DFT results

formula; system; functional; remark; result
pristine Mo(110) after an uptake of 4.8 F atoms nm⁻²; recoil ejection of F from the surface, PKA: outermost F with 3 F–Mo bonds to the surface, E_PKA = 5.613 eV, direction: outward normal, cell: 0.84 nm², temperature: 0 K, one trajectory; r2SCAN molecular dynamics; the fragment may still share charge with the slab where its flight was stopped; "ΔE_pot at 7.32 fs 0.84 eV; ΔE_pot at 15.6 fs 2.14 eV; ΔE_pot at 23.72 fs 3.06 eV; ΔE_pot at 35.4 fs 3.84 eV; ΔE_pot at 49.33 fs 4.24 eV; ΔE_pot at 62.14 fs 4.40 eV"
uncovered amorphous InGaZnO4 surface; one impact of a neutral 35 eV Ar atom, 0° off-normal, 0 K slab, initial line of flight 0.86 Å from O (z = 2.0 Å) and 1.02 Å from Zn (z = 2.0 Å), depth z positive into the slab from the outermost host atom; r2SCAN molecular dynamics; "one trajectory, not a mean; a learned potential made the glass"; "ΔE_pot at 34.2 fs 13.54 eV; ΔE_pot at 54.8 fs 12.28 eV; ΔE_pot at 112 fs 21.13 eV; ΔE_pot at 144.1 fs 19.58 eV; ΔE_pot at 174.1 fs 18.39 eV; ΔE_pot at 232.9 fs 16.04 eV"
p(2×2)-reconstructed Ge(100) slab (initially adsorbate-free, tilted dimers) with HCl added at an areal density of 0.8 nm⁻²; recoil ejection of GeCl from the surface, single trajectory, recoil energy 6.716 eV, whole GeCl group kicked along the outward surface normal, 3 Ge–Ge bonds to the surface, group's Ge atom 2.04 Å below the topmost atom, 1.28 nm² cell, 0 K; r2SCAN molecular dynamics; -; "ΔE_pot at 165.79 fs 4.93 eV; ΔE_pot at 209.79 fs 5.22 eV; ΔE_pot at 260.39 fs 5.37 eV"
TiN(100), N→O substituted (8.4 nm⁻²), from the bare surface; recoil ejection of TiO3 from the surface, outward-normal kick to the whole TiO3 group incl. shared ligands, 2 Ti-N and 12 O-Ti bonds to the surface, Ti 0.36 Å below the highest atom, 0.71 nm² cell, 0 K, one trajectory, 23.21 eV recoil; r2SCAN molecular dynamics; -; "ΔE_pot at 7.99 fs 2.15 eV; ΔE_pot at 16.32 fs 5.09 eV; ΔE_pot at 24.79 fs 7.43 eV; ΔE_pot at 34.92 fs 9.45 eV; ΔE_pot at 47.18 fs 10.63 eV; ΔE_pot at 60.99 fs 12.87 eV"
freestanding 1L h-BN; one impact of a neutral 15 eV Ar atom, normal incidence on a 0 K slab, aimed 0.1 Å off the highest B, the path missing an B at the top by 0.10 Å and an N at the top by 1.38 Å, z measured downward from the host's highest atom, negative above it; r2SCAN molecular dynamics; one trajectory, not a mean; "ΔE_pot at 91.5 fs 5.72 eV; ΔE_pot at 121.1 fs 6.09 eV; ΔE_pot at 163 fs 7.29 eV"
Si(111), with one H on each top Si atom, after 5.2 exchanges per nm² of H for Cl; one impact of a neutral 25 eV Ar atom, incident along the normal, on a line that passes 1.16 Å from Cl 2.0 Å above the top and 1.16 Å from Si 0.1 Å below the top, slab at 0 K, depths below the host's highest atom, negative above it; r2SCAN molecular dynamics; one trajectory, not a mean; "ΔE_pot at 1.2 fs -0.01 eV; ΔE_pot at 7.1 fs 0.06 eV; ΔE_pot at 13 fs 0.82 eV; ΔE_pot at 19 fs 4.32 eV; ΔE_pot at 24.1 fs 8.06 eV; ΔE_pot at 26.8 fs 7.94 eV"
F-covered W(110) (14.2 F nm⁻², added to the bare surface); one impact of a neutral 25 eV Ar atom, incident along the normal, aimed at a point 0.1 Å from the middle of the widest gap between the top atoms, on a line that passes 1.92 Å from F 1.6 Å above the top and 1.74 Å from F 1.2 Å above the top, slab at 0 K, depths below the host's highest atom, negative above it; r2SCAN molecular dynamics; one trajectory, not a mean; "ΔE_pot at 1.2 fs -0.03 eV; ΔE_pot at 7.1 fs 0.08 eV; ΔE_pot at 13 fs 1.00 eV; ΔE_pot at 19 fs 3.88 eV; ΔE_pot at 26.8 fs 9.21 eV; ΔE_pot at 32.8 fs 16.73 eV"
GaN(0001) with 0.75 ML Cl (three per four top-layer Ga atoms); one impact of a neutral 25 eV Ar atom, θi = 0°, aimed at a spot 0.1 Å from the highest-lying Ga atom, trajectory line 1.78 Å from Cl lying 1.8 Å above the top and 1.85 Å from Cl lying 1.8 Å above the top, T = 0 K, depth counted down from the host's highest atom, negative above it; r2SCAN molecular dynamics; "the total energy wasn't well conserved; one trajectory, not a mean"; "ΔE_pot at 41.8 fs 10.87 eV; ΔE_pot at 46.4 fs 8.74 eV; ΔE_pot at 138.4 fs 14.59 eV; ΔE_pot at 220.3 fs 12.41 eV; ΔE_pot at 270.8 fs 12.10 eV; ΔE_pot at 338.2 fs 11.72 eV"
amorphous HfO2 with 6.7 OH per nm²; recoil ejection of Hf from the surface, single trajectory, Hf bonded to 7 O atoms of the slab and 4.27 Å lower than the highest atom, given 27.55 eV of kinetic energy along the outward normal, 1.19 nm² supercell, T = 0 K; r2SCAN molecular dynamics; a learned potential made the glass; "ΔE_pot at 10.3 fs 1.86 eV; ΔE_pot at 19.3 fs 3.69 eV; ΔE_pot at 29.8 fs 5.16 eV; ΔE_pot at 40.3 fs 6.57 eV; ΔE_pot at 52.3 fs 8.61 eV; ΔE_pot at 65.8 fs 11.06 eV"
GaAs(100)-(2×2), ending in As-S pairs; recoil ejection of As from the surface, kick along the outward normal to the As atom, which has 2 As-Ga and 1 As-S bonds to the surface and is outermost, 1.28 nm² cell at 0 K, one trajectory after a recoil of 6.679 eV; r2SCAN molecular dynamics; -; "ΔE_pot at 14.13 fs 0.96 eV; ΔE_pot at 26.57 fs 2.42 eV; ΔE_pot at 45.19 fs 4.12 eV; ΔE_pot at 69.89 fs 5.16 eV; ΔE_pot at 120.85 fs 5.40 eV; ΔE_pot at 205.79 fs 5.23 eV"
amorphous SiO2 with 4.1 Si-CH3 per nm²; one impact of a neutral 50 eV Ar atom, incident along the normal, on a line that passes 0.98 Å from H 1.2 Å above the top and 1.54 Å from H 1.4 Å above the top, slab at 0 K, depths below the host's highest atom, negative above it; r2SCAN molecular dynamics; "the total energy wasn't well conserved; one trajectory, not a mean; a learned potential made the glass"; "ΔE_pot at 27.8 fs 10.77 eV; ΔE_pot at 33 fs 10.43 eV; ΔE_pot at 60.3 fs 18.92 eV; ΔE_pot at 103.3 fs 23.95 eV; ΔE_pot at 187.6 fs 21.20 eV; ΔE_pot at 269.8 fs 16.50 eV"
freestanding graphene; one impact of a neutral 50 eV Ar atom, normal incidence, impact parameters 1.10 and 1.11 Å to two top-layer C atoms, slab at 0 K, depth measured from the topmost host atom, positive inward; r2SCAN molecular dynamics; one trajectory, not a mean; "ΔE_pot at 0.8 fs -0.02 eV; ΔE_pot at 5 fs 0.38 eV; ΔE_pot at 9.2 fs 3.37 eV; ΔE_pot at 13.5 fs 13.49 eV; ΔE_pot at 16.3 fs 20.89 eV; ΔE_pot at 19.4 fs 25.82 eV"
bare Si0.5Ge0.5(100), with buckled dimers (p(2×2)); one impact of a neutral 50 eV Ar atom, incident along the normal, on a line that passes 0.80 Å from Ge at the top and 1.81 Å from Ge 1.5 Å below the top, slab at 0 K, depths below the host's highest atom, negative above it; r2SCAN molecular dynamics; one trajectory, not a mean; "ΔE_pot at 24.1 fs 10.84 eV; ΔE_pot at 30.4 fs 4.18 eV; ΔE_pot at 42.5 fs 3.59 eV; ΔE_pot at 75.5 fs 16.63 eV; ΔE_pot at 198.7 fs 30.75 eV; ΔE_pot at 276.7 fs 26.23 eV"
pristine Cu(110) after an uptake of 8.4 Cl atoms nm⁻²; recoil ejection of CuCl from the surface, 5.587 eV outward recoil normal to the surface applied to all of CuCl including shared ligands, one trajectory, 7 Cu-Cu, 1 Cu-Cl, 2 Cl-Cu bonds to the surface, Cu 1.82 Å below the highest atom, A = 0.72 nm², T = 0 K; r2SCAN molecular dynamics; -; "ΔE_pot at 141.97 fs 3.05 eV; ΔE_pot at 167.93 fs 3.37 eV; ΔE_pot at 203.66 fs 3.85 eV; ΔE_pot at 243.84 fs 3.92 eV"
bare Ru(0001); one impact of a neutral 50 eV Ar atom, incident along the normal, on a line that passes 0.77 Å from Ru at the top and 1.30 Å from Ru 2.0 Å below the top, slab at 0 K, depths below the host's highest atom, negative above it; r2SCAN molecular dynamics; one trajectory, not a mean; "ΔE_pot at 130.2 fs 23.87 eV; ΔE_pot at 546.9 fs 9.93 eV"
monoclinic-phase ZrO2 (-111), bare prior to replacing O with 2 F (0.8 per square nanometre); recoil ejection of F from the surface, single trajectory, F bonded to 2 Zr atoms of the slab and 0.18 Å lower than the highest atom, given 8.194 eV of kinetic energy along the outward normal, 1.33 nm² supercell, T = 0 K; r2SCAN molecular dynamics; the fragment may still share charge with the slab where its flight was stopped; ΔE_pot at 55.68 fs 5.79 eV
AlN(0001), with three F for every four top Al atoms; recoil ejection of Al from the surface, kick along the outward normal to the Al atom, which has 3 Al-N and 2 Al-F bonds to the surface and lies 1.69 Å below the highest atom, 1.00 nm² cell at 0 K, one trajectory after a recoil of 18.23 eV; r2SCAN molecular dynamics; -; "ΔE_pot at 4.78 fs 1.53 eV; ΔE_pot at 9.96 fs 4.86 eV; ΔE_pot at 14.83 fs 6.74 eV; ΔE_pot at 21.13 fs 7.97 eV; ΔE_pot at 26.78 fs 8.87 eV; ΔE_pot at 34.02 fs 9.44 eV"
β-Si3N4(0001) with 6.0 NH2 and 6.0 NH per nm², after adding 1.3 HF per nm²; recoil ejection of HF from the surface, 1.511 eV recoil of HF as a whole along the outward surface normal, no covalent bonds to the surface, F 0.94 Å below the highest atom, 1.50 nm² cell, 0 K, single trajectory; r2SCAN molecular dynamics; may be off, as the trajectory didn't conserve energy well; "ΔE_pot at 139.16 fs 0.95 eV; ΔE_pot at 165.68 fs 0.90 eV"
pristine silver (100) surface; recoil ejection of Ag from the surface, 1.33 nm² cell at 0 K, one run after an energy transfer of 3.781 eV knocks the outermost Ag outward along the normal, initially 8 Ag–Ag bonds to the surface; r2SCAN molecular dynamics; -; "ΔE_pot at 204.38 fs 3.28 eV; ΔE_pot at 264.38 fs 3.45 eV"
pristine nickel (110) surface; recoil ejection of Ni from the surface, 0.68 nm² cell at 0 K, one run after an energy transfer of 5.728 eV knocks the outermost Ni outward along the normal, initially 7 Ni–Ni bonds to the surface; r2SCAN molecular dynamics; -; "ΔE_pot at 13.68 fs 0.79 eV; ΔE_pot at 25.4 fs 1.76 eV; ΔE_pot at 41.56 fs 2.79 eV; ΔE_pot at 60.96 fs 3.63 eV; ΔE_pot at 80.51 fs 4.23 eV; ΔE_pot at 109.64 fs 4.80 eV"
pristine Al(111) after an uptake of 7.3 O atoms nm⁻²; recoil ejection of AlO from the surface, 11.66 eV outward recoil normal to the surface applied to all of AlO including shared ligands, one trajectory, 8 Al-Al, 1 Al-O, 2 O-Al bonds to the surface, Al 0.70 Å below the highest atom, A = 0.83 nm², T = 0 K; r2SCAN molecular dynamics; -; "ΔE_pot at 72.67 fs 5.90 eV; ΔE_pot at 96.2 fs 6.11 eV; ΔE_pot at 123.93 fs 7.51 eV; ΔE_pot at 159.97 fs 7.72 eV"